Computed values

compound; symmetry; system; theory; remark; surface formation energy [J/m^2]
Mo2GaB; P63/mmc; (11-20) surface, 4.6 Å film; DFT (PBEsol); doubtful: the cell isn't fully relaxed; 2.94
(10-11) In3Se2 surface; R-3m, no. 166; slab thickness = 3.5 Å; DFT (PBEsol); -; 0.53
SrPtIn; P213; (001) surface, 14.0 Å film; vdW-DF3-opt1; doubtful: it includes the strain energy of another functional's geometry; 0.85
VPd; P4/nmm; (001) surface, 5.9 Å film; DFT (r2SCAN); -; 1.73
(010) Cs2PdAuO4 surface; Amm2, no. 38; slab thickness = 7.8 Å; SevenNet-l3i5 (machine-learned potential); -; 0.17
(010) Pb2HgS2I2 surface; C2/m, no. 12; slab thickness = 11.1 Å; hybrid DFT (HSE06); -; 0.18
RhPtCu2; R3m; (11-20) surface, 6.6 Å film; DFT (PBEsol); -; 2.26
Mn2FeGe; F-43m; (110) surface, 4.0 Å film; HISS; doubtful: it includes the strain energy of another functional's geometry; -0.26
(100) Ti2ZnSn surface; I4/mmm, no. 139; slab thickness = 6.0 Å; DFT (PBEsol); -; 1.56
(110) Ru2RhAl3 surface; P4/mmm, no. 123; slab thickness = 4.2 Å; DFT (PBEsol); -; 2.58
(11-20) HfCu2 surface; P6/mmm, no. 191; slab thickness = 10.6 Å; optB88-vdW; doubtful: it includes the strain energy of another functional's geometry; 2.09
Mg3Zn3S5Se; Cm; (010) surface, 17.7 Å film; DFT-LDA; doubtful: it includes the strain energy of another functional's geometry; 0.65
(110) MgSc3Ru2 surface; P4/mmm, no. 123; slab thickness = 9.1 Å; DFT (r2SCAN); -; 1.70
(110) Ni4ZnAl3 surface; P4/mmm, no. 123; slab thickness = 10.1 Å; DFT (PBEsol); -; 1.82
Sc6Zn5Sn; Cmmm; (010) surface, 21.3 Å film; PET-MAD-S 1.6 (machine-learned potential); -; 1.55
(11-20) CoCuAl5 surface; R3m, no. 160; slab thickness = 5.6 Å; DFT (r2SCAN); -; 1.28
(100) La5SiTe4 surface; I4/m, no. 87; slab thickness = 10.0 Å; hybrid DFT (HSE06); doubtful: it includes the strain energy of another functional's geometry; 0.77
(100) ZrIn3 surface; I4/mmm, no. 139; slab thickness = 10.6 Å; r2SCAN+SOC; -; 1.22
(110) Ti4MoCo3 surface; P4/mmm, no. 123; slab thickness = 8.5 Å; vdW-DF-C09; doubtful: it includes the strain energy of another functional's geometry; 2.54
(010) Hf2TiC2 surface; C2/m, no. 12; slab thickness = 9.2 Å; DFT (r2SCAN); -; 1.82
(110) Ti3Cu2 surface; I4/mmm, no. 139; slab thickness = 4.3 Å; DFT (r2SCAN); -; 1.80
La2Ni2Ga; P4/mbm; (100) surface, 7.2 Å film; r2SCAN+rVV10; -; 1.33
(010) ordered Hg0.4Zn0.6Se0.8Te0.2 surface; Imm2, no. 44; slab thickness = 8.4 Å; MACE-MPA-0 (machine-learned potential); -; 0.19
Ga5As3Sb2; I-4m2; (100) surface, 8.3 Å film; HISS; -; 0.65
Mn2ZnO6; P-31m; (10-10) surface, 12.4 Å film; hybrid DFT (HSE06); doubtful: it includes the strain energy of another functional's geometry; -0.08
(100) Ca2Au2Zn surface; P4/mbm, no. 127; slab thickness = 11.0 Å; DFT (PBEsol); -; 0.82
(101) Y5Sc4Rh4 surface; I4/m, no. 87; slab thickness = 11.8 Å; DFT (r2SCAN); -; 1.14
TaNbMoP3; Amm2; (010) surface, 9.8 Å film; r2SCAN+SOC; doubtful: it includes the strain energy of another functional's geometry; 2.53
(100) ordered Cd0.5Hg0.5S surface; P-4m2, no. 115; slab thickness = 10.4 Å; DFT-LDA; doubtful: it includes the strain energy of another functional's geometry; 0.44
Ge3Te4; C2/m; (110) surface, 11.4 Å film; PET-OMat-S (machine-learned potential); -; 0.11
(100) Ru3Ir surface; Pmmn, no. 59; slab thickness = 4.3 Å; DFT-LDA; doubtful: it includes the strain energy of another functional's geometry; 3.30
(110) B2PAs surface; I-42d, no. 122; slab thickness = 8.2 Å; PET-OMat-S (machine-learned potential); -; 1.67